Relaxed structures from a DFT study of these cases:
- C on O's site with added F near the interface of amorphous HfO2 on amorphous InGaZnO4
- C on O's site near the interface of amorphous HfO2 on amorphous InGaZnO4

They can include metastable forms and reference structures, such as a clean host or a free molecule. Learned potentials proposed many of the starting structures, and made any amorphous part.

A periodic cell (CGa20Hf40In20O159Zn20, charge -2), relaxed in r2SCAN:
260
Lattice="11 0 0 0 11 0 0 0 26.3517" pbc="T T T"
O 7.848 1.072 0.047
O 6.055 8.42 0.101
In 1.735 9.34 0.219
O 5.195 0.097 0.43
O 4.37 5.745 0.453
Ga 0.873 4.381 0.724
O 3.441 8.293 0.683
In 9.5 2.221 0.889
O 10.38 5.635 0.913
Zn 5.281 2.033 0.988
O 0.225 8.004 1.105
O 7.63 9.806 1.531
Zn 7.017 7.563 1.601
O 7.208 5.476 1.693
In 4.856 9.6 1.81
O 0.768 10.336 1.825
In 1.894 1.088 1.902
In 9.715 9.626 1.853
O 0.785 2.9 1.995
O 1.862 5.426 1.959
Zn 7.311 0.633 2.071
O 3.694 2.17 2.153
O 6.685 2.457 2.33
Ga 9.005 5.553 2.287
In 3.661 6.63 2.27
O 8.829 7.507 2.29
Ga 0.66 6.808 2.456
O 9.306 0.863 2.601
O 9.241 3.694 2.672
Zn 2.957 3.798 2.813
O 5.397 7.793 2.772
O 3.229 10.498 2.798
Zn 6.229 4.228 2.863
O 1.977 7.879 3.12
O 4.538 4.844 3.405
O 5.861 10.909 3.352
O 10.487 5.967 3.645
Ga 1.645 9.672 3.554
Zn 4.251 0.993 3.71
In 0.122 3.878 3.838
Zn 8.198 2.484 3.91
O 10.377 9.34 3.903
O 1.278 0.679 4.069
O 2.04 3.996 4.51
O 7.704 6.011 4.459
In 9.174 7.649 4.519
In 10.256 0.416 4.591
In 5.835 7.23 4.743
O 3.696 6.79 4.78
Ga 6.895 10.425 4.766
O 7.347 8.701 4.918
O 6.796 3.269 5.067
O 8.225 0.703 5.18
O 10.198 2.626 5.192
O 3.803 1.815 5.39
O 2.205 9.505 5.365
In 3.686 4.79 5.487
Ga 7.307 4.851 5.849
Ga 3.025 7.983 5.967
In 2.1 0.664 6.082
Zn 5.514 2.155 6.112
O 6.01 0.138 6.223
O 5.67 5.635 6.247
O 0.082 10.723 6.441
O 9.95 7.542 6.452
O 4.81 8.41 6.529
Zn 0.46 8.785 6.76
Ga 10.618 3.077 6.975
Ga 7.83 0.904 7.085
O 0.197 4.806 7.099
O 1.871 7.42 7.245
O 8.452 4.821 7.252
Ga 4.976 10.064 7.328
O 3.298 4.598 7.492
Ga 9.848 6.045 7.502
O 1.042 1.945 7.574
Zn 5.595 6.975 7.702
O 3.297 10.769 7.661
O 6.567 2.137 7.827
O 9.221 2.094 7.759
O 8.62 10.477 7.909
Zn 1.727 5.642 8.088
In 10.504 0.335 8.387
O 7.308 7.174 8.544
O 0.808 9.537 8.773
O 5.96 10.171 8.796
In 7.868 3.503 9.004
Zn 2.101 2.247 9.144
Ga 4.272 4.543 9.118
O 4.542 6.46 9.232
O 10.599 6.651 9.155
In 7.721 9.093 9.155
Ga 2.56 10.056 9.228
Zn 5.488 1.375 9.277
O 3.936 2.737 9.419
O 9.77 4.125 9.584
O 6.143 4.487 9.651
Ga 0.102 8.289 9.953
O 3.728 8.865 9.961
O 2.416 5.441 10.111
O 2.327 0.499 10.3
O 10.362 0.786 10.342
In 6.426 6.479 10.428
O 9.431 8.824 10.402
Ga 9.828 5.665 10.578
Ga 3.231 7.126 10.558
O 1.373 2.852 10.845
O 6.581 8.592 10.994
Ga 5.044 9.766 11.043
C 5.399 0.655 11.065
O 8.168 2.713 11.114
O 1.48 7.907 11.118
In 10.301 2.699 11.161
O 8.288 6.212 11.396
Zn 0.854 0.286 11.562
In 3.723 1.809 11.621
In 7.37 0.796 11.739
Ga 1.802 4.439 11.661
O 10.973 5.054 11.875
O 4.634 6.663 11.898
O 3.591 3.889 12.095
In 8.588 8.323 12.289
O 4.215 9.366 12.723
O 0.33 9.912 12.722
O 8.356 10.335 12.75
Zn 7.868 3.634 12.834
Ga 4.604 5.127 12.895
O 10.701 1.651 13.032
Ga 0.974 8.235 12.994
O 2.567 1.01 13.227
O 10.322 7.333 13.252
Zn 5.446 8.14 13.422
O 7.349 1.881 13.511
O 6.3 4.633 13.475
O 1.901 6.593 13.475
O 1.308 3.925 13.58
O 7.231 7.736 13.744
Zn 9.94 10.901 13.679
Hf 0.102 5.553 14.016
Zn 3.173 10.276 14.031
O 9.134 4.594 14.068
Zn 7.816 6.072 14.202
Hf 1.254 2.08 14.326
O 4.133 5.392 14.715
O 1.78 8.748 14.761
Hf 7.175 1.096 15.231
Hf 2.888 7.021 15.269
O 4.673 8.03 15.292
O 8.868 0.012 15.442
O 5.393 2.323 15.403
O 0.58 0.341 15.525
Hf 5.584 4.294 15.524
O 2.677 2.457 15.874
O 10.96 2.863 15.859
O 1.633 5.519 15.935
O 10.195 6.026 15.874
O 5.798 10.76 15.863
O 7.232 5.366 15.992
O 3.175 10.619 15.958
O 8.283 2.489 16.092
Hf 9.156 4.319 16.297
Hf 4.231 1.181 16.637
Hf 9.995 1.18 16.613
Hf 1.272 9.752 16.639
Hf 5.715 8.932 16.765
O 7.462 8.086 16.927
O 10.741 8.264 17.138
O 2.346 7.819 17.153
Hf 1.685 3.395 17.413
Hf 0.56 6.43 17.448
O 5.277 4.394 17.462
O 10.818 4.351 17.681
O 10.425 10.61 17.854
O 5.753 1.468 18.043
O 5.029 7.378 17.972
O 8.301 4.617 18.104
Hf 8.997 8.784 18.135
Hf 6.72 6.085 18.174
O 3.381 2.321 18.294
O 2.233 10.325 18.3
O 9.314 1.972 18.392
O 5.016 9.91 18.522
O 0.951 2.007 18.613
O 2.067 5.15 18.592
O 7.904 10.431 18.58
Hf 3.473 8.502 19.017
Hf 5.147 3.222 19.172
O 8.104 7.2 19.196
O 10.565 6.137 19.348
Hf 9.805 3.773 19.363
Hf 6.237 0.253 19.726
Hf 9.61 0.422 19.675
Hf 2.456 0.859 19.686
O 1.607 7.795 19.706
O 5.848 5.285 19.786
O 9.931 8.951 19.992
O 6.784 2.499 20.157
O 4.483 1.278 20.374
Hf 1.355 5.771 20.383
O 0.478 0.191 20.617
O 8.651 4.79 20.643
O 2.915 9.934 20.613
O 4.208 7.61 20.673
O 9.637 2.205 20.838
O 4.108 3.846 20.811
O 0.405 4.038 20.765
O 8.031 0.195 20.939
Hf 9.235 6.731 20.923
Hf 0.754 9.136 21.056
O 2.218 2.016 21.395
O 5.926 9.925 21.444
Hf 4.656 5.734 21.605
Hf 7.463 3.542 21.722
O 0.131 7.054 21.775
Hf 0.337 2.253 21.906
O 7.85 7.856 21.853
O 2.52 5.947 22.004
Hf 4.072 2.341 22.319
O 6.497 5.215 22.329
Hf 4.136 9.226 22.251
Hf 7.846 9.805 22.397
O 2.045 8.704 22.621
O 10.032 9.582 22.572
O 3.979 0.227 22.834
O 6.105 2.419 22.87
O 8.96 5.749 22.926
O 5.064 7.407 23.099
O 4.129 4.306 23.229
O 8.633 2.971 23.279
O 0.591 0.831 23.468
O 0.356 3.418 23.544
Hf 1.503 6.975 23.464
Hf 7.23 6.755 23.571
O 8.491 0.149 24.01
O 7.242 8.785 24.126
O 3.224 2.128 24.285
Hf 9.662 4.452 24.364
Hf 10.364 10.44 24.378
O 6.099 0.316 24.53
O 3.925 9.28 24.523
Hf 7.255 2.029 24.587
O 0.075 6.042 24.635
O 2.932 6.36 24.715
Hf 4.1 0.259 24.856
O 5.868 5.853 24.893
O 0.584 8.653 24.885
Hf 1.179 2.084 25.021
Hf 4.006 4.376 25.194
O 8.445 6.363 25.323
Hf 4.557 7.436 25.342
O 5.56 3.056 25.697
O 8.238 3.612 25.661
Hf 7.244 10.056 25.788
O 10.758 0.843 25.922
O 10.737 3.384 25.941
Hf 10.13 7.301 25.893
O 9.281 9.281 25.908
O 2.257 3.709 26.012
O 2.361 0.415 26.1
Zn 6.917 4.932 26.234

A periodic cell (CGa20Hf40In20O159Zn20, charge -2), relaxed in r2SCAN:
260
Lattice="11 0 0 0 11 0 0 0 26.3517" pbc="T T T"
O 7.901 1.075 0.022
O 6.07 8.422 0.093
In 1.729 9.34 0.265
O 5.206 0.104 0.427
O 4.381 5.735 0.412
Ga 0.849 4.388 0.704
O 3.451 8.289 0.656
O 10.338 5.612 0.836
In 9.538 2.19 0.904
Zn 5.233 2.047 0.973
O 0.208 7.977 1.134
O 7.63 9.827 1.522
Zn 6.966 7.507 1.595
O 7.182 5.455 1.663
In 4.874 9.599 1.807
O 0.728 10.334 1.846
In 1.863 1.097 1.883
In 9.691 9.568 1.9
O 0.732 2.89 1.962
O 1.829 5.44 1.953
Zn 7.279 0.633 2.079
O 3.652 2.204 2.153
Ga 8.995 5.55 2.214
In 3.657 6.62 2.212
O 6.662 2.457 2.259
O 8.771 7.488 2.3
Ga 0.674 6.837 2.525
O 9.221 3.704 2.628
O 9.257 0.904 2.673
O 3.22 10.534 2.716
O 5.36 7.785 2.783
Zn 2.929 3.823 2.853
Zn 6.206 4.205 2.873
O 2.007 7.911 3.137
O 4.518 4.888 3.394
O 5.839 10.908 3.399
O 10.455 5.976 3.637
Ga 1.711 9.714 3.573
Zn 4.214 1.001 3.697
In 0.064 3.86 3.808
Zn 8.21 2.433 3.856
O 10.3 9.292 3.959
O 1.24 0.648 4.092
O 1.965 4.025 4.534
O 7.621 5.964 4.514
In 10.222 0.36 4.641
In 9.09 7.599 4.551
In 5.751 7.165 4.769
Ga 6.83 10.377 4.832
O 3.634 6.761 4.889
O 6.76 3.179 4.968
O 7.253 8.642 4.97
O 10.138 2.621 5.193
O 8.192 0.614 5.27
O 2.403 9.606 5.336
O 3.743 1.817 5.389
In 3.657 4.725 5.522
Ga 7.206 4.728 5.821
Ga 3.009 8.029 6.019
In 2.089 0.639 6.134
Zn 5.473 2.109 6.066
O 5.59 5.511 6.312
O 5.972 0.057 6.351
O 0.064 10.712 6.534
O 9.75 7.568 6.563
O 4.784 8.309 6.711
Zn 0.25 8.806 6.871
Ga 10.533 3.09 6.952
Ga 7.755 0.85 7.131
O 1.723 7.565 7.229
O 8.223 4.741 7.334
O 10.777 4.851 7.378
O 2.981 4.686 7.516
Ga 4.929 9.994 7.466
O 0.949 1.976 7.627
Zn 1.394 5.759 7.714
Ga 9.346 6.212 7.727
O 9.167 2.092 7.805
O 6.502 2.185 7.778
Zn 5.696 6.846 7.76
O 3.269 10.759 7.795
O 8.561 10.491 8.081
In 10.438 0.398 8.51
O 7.53 6.955 8.614
O 0.684 9.581 8.945
O 5.923 9.871 8.944
In 7.882 3.448 8.966
Zn 1.887 2.304 9.233
Ga 3.769 4.671 9.191
In 7.766 8.94 9.21
Zn 5.402 1.681 9.291
O 4.734 6.259 9.335
O 10.371 6.685 9.338
Ga 2.479 10.035 9.331
O 3.797 2.842 9.532
O 3.705 8.852 10.018
Ga 0.006 8.322 10.137
O 2.398 5.521 10.238
O 6.415 4.169 10.306
O 2.237 0.517 10.378
O 9.343 3.87 10.419
O 9.989 0.923 10.494
In 6.452 6.332 10.644
O 9.366 8.964 10.642
Ga 3.193 7.194 10.714
Ga 9.76 5.637 10.75
C 5.815 0.719 10.939
Ga 5.232 9.79 10.908
O 1.334 2.796 11.034
O 6.644 8.476 11.065
In 8.051 0.549 11.199
O 1.463 7.949 11.2
Zn 0.615 0.61 11.583
In 3.397 1.914 11.618
Ga 1.727 4.453 11.739
O 8.312 6.287 11.676
Zn 6.495 3.207 12.002
O 0.05 5.254 11.985
O 4.593 6.767 11.98
O 5.418 1.504 12.097
O 3.513 3.973 12.206
In 9.836 3.167 12.385
In 8.59 8.392 12.539
O 0.308 9.972 12.603
O 4.455 9.586 12.67
O 7.958 2.152 12.777
Ga 4.422 5.279 13.015
O 8.162 10.496 13.046
Ga 1.058 8.356 13.051
O 2.671 1.015 13.341
O 10.79 1.57 13.254
O 6.165 4.613 13.305
Zn 5.561 8.247 13.387
O 2.054 6.686 13.505
O 10.419 7.496 13.45
O 1.235 3.924 13.66
Zn 7.835 5.775 13.758
Zn 10.112 10.739 13.835
O 7.244 7.592 13.857
O 9.422 4.55 14.009
Zn 3.413 10.321 14.089
Hf 0.234 5.709 14.162
Hf 1.435 2.099 14.476
Hf 7.421 0.95 14.574
O 1.914 8.885 14.744
O 4.232 5.497 14.849
O 5.677 2.278 15.098
O 4.731 8.23 15.243
Hf 3.013 7.142 15.311
Hf 5.709 4.248 15.441
O 8.951 10.878 15.414
O 0.694 0.34 15.558
O 8.436 2.356 15.667
O 6.111 10.842 15.703
O 7.373 5.23 15.756
O 2.89 2.603 15.872
O 1.646 5.666 15.872
O 10.188 6.011 15.941
O 0.099 2.807 15.956
O 3.405 10.718 16.024
Hf 9.217 4.242 16.214
Hf 4.532 1.274 16.519
Hf 10.007 1.148 16.551
Hf 5.84 9.042 16.724
Hf 1.338 9.764 16.691
O 7.531 8.09 16.906
O 10.824 8.284 17.113
O 2.425 7.88 17.156
O 5.402 4.297 17.38
Hf 1.775 3.369 17.482
Hf 0.596 6.43 17.457
O 10.903 4.355 17.672
O 10.49 10.616 17.831
O 5.099 7.404 17.864
O 5.859 1.476 18.038
O 8.328 4.597 17.99
Hf 6.765 6.103 18.127
Hf 9.054 8.78 18.115
O 9.349 2.001 18.281
O 3.482 2.295 18.275
O 2.284 10.309 18.327
O 5.13 9.92 18.5
O 2.128 5.162 18.567
O 7.979 10.428 18.561
O 1.04 2.017 18.692
Hf 3.56 8.522 18.995
Hf 5.229 3.226 19.16
O 8.139 7.194 19.167
Hf 9.84 3.793 19.309
O 10.602 6.148 19.325
Hf 9.68 0.446 19.629
Hf 6.323 0.26 19.733
Hf 2.57 0.867 19.68
O 5.866 5.316 19.705
O 1.674 7.798 19.684
O 9.984 8.934 19.968
O 6.864 2.522 20.156
O 4.575 1.29 20.373
Hf 1.4 5.787 20.377
O 8.654 4.803 20.548
O 0.522 0.179 20.602
O 4.279 7.611 20.633
O 3.013 9.943 20.598
O 0.438 4.061 20.737
O 9.704 2.22 20.757
O 4.169 3.852 20.785
O 8.119 0.192 20.915
Hf 9.27 6.722 20.901
Hf 0.797 9.14 21.032
O 2.28 2.014 21.386
O 5.992 9.94 21.428
Hf 4.689 5.745 21.58
Hf 7.543 3.566 21.729
O 0.173 7.047 21.75
O 7.906 7.853 21.839
Hf 0.39 2.263 21.872
O 2.565 5.967 21.983
Hf 4.193 9.246 22.242
Hf 4.133 2.356 22.319
O 6.525 5.224 22.282
Hf 7.914 9.801 22.384
O 2.088 8.718 22.595
O 10.084 9.564 22.564
O 4.033 0.244 22.828
O 6.166 2.444 22.857
O 8.971 5.679 22.854
O 5.095 7.406 23.068
O 8.723 2.922 23.244
O 4.157 4.312 23.202
O 0.61 0.837 23.441
O 0.413 3.424 23.511
Hf 1.535 6.995 23.453
Hf 7.26 6.753 23.552
O 8.529 0.138 23.989
O 7.256 8.792 24.098
O 3.263 2.144 24.286
Hf 9.691 4.455 24.344
Hf 10.405 10.436 24.376
O 6.129 0.332 24.535
O 3.98 9.284 24.489
Hf 7.317 2.02 24.566
O 0.103 6.048 24.595
O 2.96 6.362 24.685
Hf 4.127 0.258 24.858
O 5.901 5.869 24.869
O 0.625 8.65 24.89
Hf 1.199 2.085 24.996
Hf 3.992 4.372 25.169
O 8.49 6.392 25.239
Hf 4.589 7.439 25.313
O 8.224 3.646 25.582
O 5.565 3.087 25.696
Hf 7.275 10.056 25.779
O 10.796 0.828 25.908
O 10.733 3.358 25.905
Hf 10.156 7.301 25.869
O 9.301 9.274 25.891
O 2.243 3.726 25.995
O 2.377 0.407 26.084
Zn 6.831 4.843 26.235

A periodic cell (CGa20Hf40In20O159Zn20, charge +1, net moment 1 μB), relaxed in r2SCAN:
260
Lattice="11 0 0 0 11 0 0 0 26.3517" pbc="T T T"
O 7.889 1.071 0.052
O 6.099 8.421 0.084
In 1.772 9.323 0.232
O 5.225 0.083 0.443
O 4.419 5.718 0.452
Ga 0.892 4.368 0.711
O 3.491 8.284 0.676
In 9.567 2.197 0.893
O 10.396 5.61 0.884
Zn 5.299 2.012 0.98
O 0.289 7.97 1.105
O 7.663 9.798 1.526
O 7.26 5.507 1.63
Zn 7.063 7.586 1.592
In 4.893 9.593 1.833
O 0.809 10.315 1.837
In 1.934 1.071 1.907
In 9.755 9.62 1.857
O 0.781 2.862 1.961
O 1.888 5.395 1.968
Zn 7.333 0.62 2.082
O 3.718 2.177 2.157
In 3.685 6.628 2.234
Ga 9.041 5.548 2.28
O 8.879 7.512 2.274
O 6.655 2.445 2.387
Ga 0.716 6.802 2.48
O 9.324 0.857 2.603
O 9.259 3.685 2.652
Zn 6.2 4.269 2.666
Zn 3.004 3.804 2.844
O 5.426 7.772 2.758
O 3.272 10.485 2.826
O 2.048 7.855 3.147
O 4.59 4.887 3.404
O 5.913 10.885 3.399
O 10.524 5.96 3.64
Ga 1.686 9.653 3.573
Zn 4.311 0.998 3.698
In 0.166 3.868 3.787
Zn 8.179 2.493 3.851
O 10.43 9.333 3.913
O 1.321 0.655 4.071
O 7.762 5.974 4.404
O 2.074 3.988 4.543
In 9.206 7.651 4.495
In 10.288 0.424 4.565
In 5.869 7.162 4.7
Ga 6.92 10.378 4.823
O 3.751 6.769 4.914
O 7.358 8.643 4.97
O 8.269 0.65 5.192
O 10.297 2.623 5.18
O 6.972 3.156 5.238
O 3.857 1.8 5.394
O 2.188 9.472 5.43
In 3.76 4.727 5.513
Ga 7.393 4.834 5.798
In 2.135 0.688 6.065
Zn 5.55 2.146 6.119
Ga 3.074 7.984 6.06
O 6.102 0.093 6.346
O 5.753 5.589 6.258
O 10.03 7.592 6.428
O 0.095 10.792 6.463
O 4.829 8.462 6.664
Zn 0.52 8.852 6.69
Ga 10.742 3.073 6.917
Ga 7.895 0.975 7.041
O 0.238 4.795 7.269
O 8.495 4.942 7.266
O 1.908 7.453 7.362
Ga 4.988 10.107 7.426
Ga 9.935 6.113 7.462
O 1.127 1.972 7.629
O 3.381 4.464 7.562
Zn 5.674 6.962 7.641
O 9.28 2.18 7.728
O 3.329 10.87 7.708
O 6.581 2.115 7.891
Zn 1.854 5.632 8.041
O 8.621 10.602 8.026
In 10.554 0.425 8.399
O 7.316 7.28 8.582
In 7.852 3.569 8.784
O 0.824 9.627 8.822
O 5.801 10.368 9.071
Zn 2.177 2.325 9.176
Ga 4.352 4.551 9.16
O 4.619 6.495 9.216
O 10.502 6.662 9.2
In 7.766 9.172 9.173
Ga 2.564 10.133 9.236
Zn 5.387 1.387 9.253
O 4.047 2.727 9.671
O 6.207 4.496 9.698
Ga 0.116 8.319 9.925
O 9.422 3.985 10.034
O 3.732 8.924 9.984
O 2.515 5.476 10.054
O 2.544 0.568 10.37
O 10.599 0.96 10.373
In 6.434 6.521 10.403
O 9.466 8.914 10.435
Ga 3.289 7.158 10.486
Ga 9.804 5.677 10.595
O 1.525 3.046 10.926
Ga 5.161 9.711 10.914
O 1.512 7.828 11.027
O 6.691 8.653 11.024
O 5.759 0.644 11.16
In 8.446 0.757 11.418
In 10.5 2.857 11.413
O 8.286 6.279 11.434
Zn 1.013 0.291 11.586
Ga 1.839 4.794 11.7
In 3.396 2.144 11.802
O 10.995 5.128 11.889
O 4.709 6.797 11.922
C 5.398 1.301 12.22
O 3.466 4.155 12.295
In 8.665 8.334 12.325
O 0.386 9.801 12.512
O 4.539 9.67 12.679
Ga 1.054 8.145 12.887
O 8.461 10.287 12.931
O 10.479 1.572 13.044
Ga 4.596 5.311 13.034
O 2.244 1.041 13.208
O 6.243 1.31 13.151
Zn 7.775 5.418 13.165
O 1.992 6.472 13.301
O 10.36 7.391 13.34
Zn 5.587 8.219 13.427
O 6.167 4.476 13.467
O 7.341 7.414 13.711
Zn 10.141 10.665 13.738
O 1.068 3.854 13.771
Zn 3.132 10.314 13.825
O 9.253 4.66 14.089
Hf 0.075 5.609 14.124
Hf 0.942 2.058 14.47
O 1.852 8.717 14.578
O 4.191 5.502 14.862
Hf 6.609 1.21 15.15
Hf 2.946 7.107 15.233
O 4.741 8.179 15.228
O 0.171 0.078 15.394
Zn 8.277 7.129 15.39
O 4.857 2.342 15.484
O 8.237 0.213 15.578
Hf 5.693 4.249 15.568
O 10.263 2.58 15.684
O 7.412 2.975 15.659
O 2.915 10.733 15.672
O 1.443 5.822 15.784
O 9.922 6.137 15.988
O 5.476 10.814 15.963
O 2.155 2.323 16.145
O 7.147 5.612 16.087
Hf 9.017 4.218 16.169
Hf 9.675 0.922 16.628
Hf 1.335 9.806 16.62
O 7.677 8.464 16.656
Hf 3.904 1.081 16.804
Hf 5.772 8.958 16.782
O 2.454 7.989 17.107
O 10.776 8.313 17.106
O 5.312 4.329 17.526
O 10.853 4.291 17.465
Hf 0.507 6.469 17.46
Hf 1.693 3.401 17.765
O 5.171 7.342 17.897
O 10.528 10.617 17.931
O 8.293 4.513 18.042
O 5.624 1.401 18.063
O 2.393 10.78 18.064
Hf 9.072 8.818 18.206
O 9.228 1.998 18.277
Hf 6.696 5.918 18.251
O 3.323 2.361 18.467
O 2.067 5.284 18.555
O 5.072 9.822 18.561
O 8.008 10.499 18.582
O 0.812 2.189 19.007
O 8.088 7.21 19.049
Hf 3.572 8.419 19.054
Hf 5.159 3.16 19.223
Hf 9.845 3.813 19.274
O 10.542 6.068 19.273
O 1.596 7.833 19.625
Hf 9.64 0.537 19.696
Hf 6.26 0.248 19.767
Hf 2.471 0.853 19.85
O 5.864 5.171 19.866
O 9.942 8.822 20.033
O 6.807 2.408 20.155
O 4.494 1.236 20.445
Hf 1.376 5.848 20.425
O 8.624 4.799 20.539
O 2.941 9.898 20.505
O 0.486 0.145 20.627
O 4.235 7.501 20.634
O 9.61 2.301 20.79
O 0.397 4.151 20.793
O 4.096 3.798 20.851
Hf 9.242 6.716 20.893
O 8.097 0.184 20.956
Hf 0.736 9.116 21.088
O 5.957 9.91 21.429
O 2.224 2.031 21.511
Hf 7.552 3.496 21.696
Hf 4.688 5.65 21.674
O 0.161 7.044 21.736
O 7.856 7.832 21.803
Hf 0.334 2.363 21.915
O 2.544 5.938 22.028
Hf 4.174 9.206 22.279
Hf 4.122 2.325 22.378
O 6.553 5.156 22.35
Hf 7.899 9.776 22.401
O 2.093 8.69 22.578
O 10.074 9.543 22.572
O 3.991 0.186 22.841
O 6.17 2.406 22.857
O 9.015 5.731 22.852
O 5.098 7.394 23.069
O 8.723 2.943 23.255
O 4.171 4.289 23.262
O 0.555 0.878 23.445
O 0.436 3.476 23.543
Hf 7.279 6.729 23.543
Hf 1.55 6.976 23.507
O 8.528 0.123 24.011
O 7.29 8.761 24.107
O 3.28 2.096 24.315
Hf 9.701 4.465 24.358
Hf 10.403 10.441 24.387
O 6.133 0.31 24.538
O 3.973 9.25 24.496
Hf 7.309 2.018 24.584
O 0.112 6.047 24.626
O 2.971 6.361 24.728
Hf 4.137 0.229 24.878
O 5.911 5.866 24.878
O 0.635 8.642 24.876
Hf 1.218 2.068 25.012
Hf 4.045 4.359 25.237
O 8.508 6.329 25.26
Hf 4.615 7.431 25.343
O 8.27 3.607 25.621
O 5.603 3.049 25.706
Hf 7.289 10.048 25.786
O 10.814 0.811 25.924
O 10.765 3.359 25.91
Hf 10.17 7.295 25.9
O 9.325 9.266 25.907
O 2.286 3.7 26.01
O 2.4 0.388 26.098
Zn 6.984 4.94 26.182
